With r2SCAN+rVV10, we obtain for Fm-3m Pt(110) on C2/m ZnV2O6(001) (remark: this method failed a lab check: work of separation) a separation work of 1.30 J/m2.
With r2SCAN+rVV10 with HSE06 band edges, we obtain for SrCaSi(100) (Pnma)/magnesium dititanate (001) (Cmcm) a barrier height for holes going from SrCaSi to MgTi2O5 of 3.68 eV and a barrier height for electrons going from MgTi2O5 to SrCaSi of 0.07 eV.
With r2SCAN+rVV10, we obtain for palladium(110) (Fm-3m) deposited on rubidium tetrachlorozincate (010) (Pnma) (remark: this method failed a lab check: work of separation) a separation work of 0.72 J/m2.
Calculations on CdPSe3 on WTe2 with HSE06 with r2SCAN's spin-orbit shift yield a calculated bandgap of WTe2 of 1.139 eV and a calculated bandgap of CdPSe3 of 2.368 eV.
Calculations on a film of scandium monosilicide on silicon(110), with segregated Zn with r2SCAN with HSE06 band edges (remark: this method failed its lab check) yield an E_c − E_F at the interface of 0.55 eV and an E_F − E_v at the interface of 0.57 eV.
With r2SCAN+rVV10, we obtain for indium monoselenide (0001) (P6_3/mmc) deposited on cadmium germanium arsenide (110) (I-42d) a separation work of 0.21 J/m2, a shortest nearest-neighbor distance across the interface of 3.42 angstrom and an interface dipole (ID) of -0.01 eV.
With r2SCAN+rVV10 with HSE06 band edges, we obtain for ytterbium(110) (Fm-3m) on top of zinc germanium phosphide (110) (I-42d) (remark: this method failed a lab check: a barrier's change between two metals on one substrate) an E_c − E_F at the interface of 0.76 eV and an E_F − E_v at the interface of 1.11 eV.
Calculations on the crystalline Ag3Ir/a-ZrO2 interface, interfacial oxygen 2 nm⁻² with r2SCAN meta-GGA (remark: a learned potential made the glass; this method failed its lab check) yield an effective metal work function of 5.164 eV.
With r2SCAN+rVV10 with HSE06 band edges, we obtain for boron phosphide (111)B (F-43m)/tin disulfide (0001) (P-3m1) a barrier height for holes going from BP to SnS2 of 1.21 eV and a barrier height for electrons going from SnS2 to BP of 0.88 eV.
With r2SCAN+rVV10, we obtain for tantalum(110) on a ruthenium dioxide (110) (rutile type) substrate an interlayer distance at the interface of 0.82 angstrom.
Calculations on tungsten diselenide (0001) (P6_3/mmc)/chromium triiodide (0001) (R-3) with r2SCAN+rVV10 with HSE06 band edges yield a barrier height for holes going from WSe2 to CrI3 of 0.62 eV and a barrier height for electrons going from CrI3 to WSe2 of 0.56 eV.
Calculations on Cmcm ScGe(010) on P63/mmc WS2(0001) with r2SCAN+rVV10 yield a shortest nearest-neighbor distance across the interface of 2.75 angstrom and an interface dipole (ID) of -1.50 eV.